{"formula": "(100) orthorhombic ZnNiGeO4 surface", "sg": "Pnma", "xc": "r2SCAN+U", "ionization potential [eV]": 6.00}
{"formula": "ZnAlSbS", "sg": "R3m", "case": "(11-20) surface", "xc": "DFT-r2SCAN", "ionization potential [eV]": 5.05}